DFT results

r2SCAN+rVV10 predicts that the band of the bend of OH bonded to Ga and In (the higher in wavenumber of 2 such; one mode per cell) at the reacting site before the step O-H* + O-SiH2(NHtBu)* → (O)2SiH2* + tBuNH2 (earlier: SiH2(NHtBu)2 binds at O-H and loses NHtBu as tBuNH2) on amorphous InGaZnO4 with 6.9 OH/nm² (cell covering 1.2 square nanometres) (remark: such values missed their lab check in r2SCAN+rVV10; one small patch, and a learned potential made the glass) has a harmonic frequency of 1148 cm^-1 and a harmonic vibrational frequency upon H-to-D isotopic substitution of 852 cm^-1.

HSE06 at r2SCAN's lattice gives a complex of a carbon substitutional on oxygen and a germanium substitutional on zirconium (C_O–Ge_Zr) in monoclinic zirconium oxide (charge +4, at a 3-fold site of O, C1 symmetry, local vibrational mode: the 3rd highest of 3) (remark: its lab check passed, but had no case like this) a harmonic vibrational frequency of 899 cm^-1.